## FePdCu2 intermetallic [I-4m2, No. 119], moments aligned in the same direction
PBEsol results
average volume per atom: 12.3 Å³ per atom

## platinum nickel germanide PtNi3Ge2 [P-6m2, No. 187]
PBEsol results
heat of formation: -0.27 eV/atom

## Pb4AgAuO6 [Cmcm], at 20 GPa
HSE06 results
calculated energy gap: 1.07 eV

## NbNi3 intermetallic [R-3m, No. 166]
r2SCAN results
electronic DOS in a window of about ±0.4 eV centered on the Fermi energy: 0.785 states/eV per atom
relative energy vs. the P21/m polymorph: 41.36 meV per atom

## Ir4Rh4Zn4Al3Ge [P-42m]
PET-OMAD-S (machine-learned potential) results
remark: without LO-TO splitting
highest-frequency Γ mode without LO–TO splitting: 364 cm^-1

## lanthanum nickel titanium oxide La2NiTiO6 [R-3, No. 148]
r2SCAN results
remark: not the ground state
average volume per atom: 12.0 Å³ per atom

## SnPb5S3TeSe2 [Cm]
r2SCAN results
average volume per atom: 28.8 Å³ per atom

## B1 gallium(III) antimonide
HSE06 results
bulk modulus: 63 GPa
expt.: GaSb (zincblende, F-43m): bulk modulus = 56.3 GPa